Calculated properties

[optB86b-vdW on r2SCAN geometries] purple plague (AuAl2) (Fm-3m, cubic), Be-for-Al substitution (remark: not checked against measurements): dissolution energy of Be with elemental bulk Be and Al as reference states = 0.88 eV
[HSE06-D3(BJ)//r2SCAN+rVV10 with a CCSD(T) cluster correction] Si(100)-(2×1), with one NH2 and one H on each dimer, and every NH2 on the same side of the row, reaction N-H* + AlCl3 → N-AlCl2* + HCl (first ligand exchange), 1.18 nm² cell (remark: r2SCAN+rVV10 missed its lab check on barriers; the saddle may be that of another motion): activation energy, taken as the largest minimum-to-saddle rise = 0.93 eV, ΔE_TS (vs. separated reactants) = -1.21 eV, barrier for the reverse step from an intermediate = 0.32 eV, overall barrier for reaction and desorption, taken as the largest uphill energy difference from any earlier to any later state = 1.24 eV
[LAK on r2SCAN geometries] amorphous In-Ga-Zn oxide (In:Ga:Zn = 1:4:1), O atom (bonded to 3 Ga; 2.97 Å from the defect) at interstitial H (charge +1; as a hydroxyl; nearest metals Zn at 2.4 Å, Ga at 2.6 Å, In at 2.7 Å, Ga at 2.9 Å and Ga at 3.3 Å) (remark: such values missed their lab check; a learned potential made the glass): ¹⁷O quadrupolar coupling constant C_Q = 4.94 MHz
[r2SCAN + one-dimensional multiphonon theory with HSE06 coupling] sinoite (disilicon dinitride oxide), Cu-for-Si substitution, total magnetization (μB): 4 for q = +1, 3 for q = 0 (remark: one charge would lose its carrier to a band; such values missed their lab check badly, and real capture can be far faster): hole-capture cross section of the 0 charge state at 300 K, direct multiphonon process = 8.8e-19 cm²
[BEEF-vdW on rescaled rev-vdW-DF2 geometries] fluorine interstitial in the subsurface region of NiAl(100) (Al-terminated), weakest-bound F at 4.5 atoms/nm² (3/cell), most stable site at 2.15–4.3 Å depth, others still adsorbed (remark: the same calculation in rev-vdW-DF2 missed its lab check on pure metals; reference state: metastable, as a structure with another adatom moved lies lower): energy relative to the F adatom = 4.71 eV
[rev-vdW-DF2] NH2/NH-terminated β-Si3N4(0001) (6.0 NH2 nm⁻², 6.0 NH nm⁻²), band of the twist of NH2 bonded to Hf and Si (mixed with the wag of NH2 bonded to Hf and Si; 2 modes per cell) at the reacting site before the step N-HfCl3* + N2H4 → N-HfCl2(NHNH2)* + HCl (earlier: HfCl4 binds at N-H and loses Cl as HCl), slab model with a cell area of 1.5 nm² (remark: not checked against measurements): absolute IR intensity A per cell (E-field perpendicular to the surface) = 13 km/mol
[binary-encounter-Bethe (BEB) theory on G0W0 levels//ωB97X-D3(BJ)] gaseous InCl(NMe2), name: chloro(dimethylamido)indium (remark: this method missed its lab check): maximum of the total ionization cross section σ_ion(E) for electron collisions = 16.9 Å²
[HSE06 ΔSCF on r2SCAN+rVV10 geometries] hydroxylated monoclinic HfO2(-111), with 2.3 terminal OH, 2.3 bridging OH and 2.3 H2O per nm², Hf atom (bonded to 4 N, and to O of the surface) of intact adsorbed Hf(NEtMe)4, coverage 0.76 per nm² (remark: its lab check passed, but had no case like this; its calibration, in a metal, may not carry over; at best metastable, as a reacted form is lower; a bond of the surface opens; less sure for a transition metal in a compound): Hf 4f7/2 core-level binding energy (CLBE, from the surface's pre-adsorption vacuum level, aligned to one measured peak) = 20.20 eV
[rev-vdW-DF2//r2SCAN+rVV10] β-phase Ga2O3(010) surface after hydroxylation, with areal densities of 5.8 nm⁻² for terminal OH and 5.8 nm⁻² for bridging OH, reaction O-H* + In(NMe2)3 → O-In(NMe2)2* + HNMe2 (first ligand exchange), 1.37 nm² simulation cell (remark: r2SCAN+rVV10 missed its lab check on barriers; a barrierless path may exist): energy of the transition state above the separated reactants = -1.60 eV, reverse barrier from the adsorbed products = 0.04 eV
[transition-state theory on r2SCAN+rVV10] single adatom of Ir at a step of type A (square microfacet) on Au(111) (remark: this method missed its lab check on barriers; the adatom is metastable, as it's lower once it enters or rearranges the surface; the prefactor is assumed, and may be tenfold off): terrace diffusion hop rate per path at 25 °C = 2e+09 s⁻¹, terrace diffusion hop rate per path at 100 °C = 8.7e+09 s⁻¹, terrace diffusion hop rate per path at 250 °C = 4.7e+10 s⁻¹, terrace diffusion hop rate per path at 400 °C = 1.2e+11 s⁻¹
[HSE06] wurtzite ZnO (P63mc), Ir on Zn's site, charge 0, spin 3/2, about C3v symmetry, nucleus: O with 4 Zn at 1.96 to 1.98 Å, 4.94 Å from the atom with the most spin, mean of 3 alike: ¹⁷O A_iso = -0.95 MHz, ¹⁷O anisotropic hfi parameter (A∥ − a)/2 = -0.17 MHz, oxygen-17 quadrupole coupling constant (QCC) = 0.34 MHz, electric field gradient asymmetry parameter = 0.02, Voronoi spin population of the atom = 0.002 electrons, p contribution to the site's PAW-sphere spin magnetisation = 0.001 electrons
[PBEsol] alpha-cristobalite SiO2 (101) surface carrying 4.9 × 10¹⁴ single silanols/cm², band of the bend of OH bonded to Hf and Si (one mode per cell) at the reacting site after the step In-O-H* + HfCl4 → In-O-HfCl3* + HCl (earlier: InMe3 binds at O-H and loses Me as CH4, then H2O replaces the grafted group's Me with OH, releasing CH4 (twice)), slab model with a cell area of 1.6 nm² (remark: not checked against measurements; another conformer than in r2SCAN+rVV10; the product may have lower forms): absolute IR intensity A per cell (E-field perpendicular to the surface) = 65 km/mol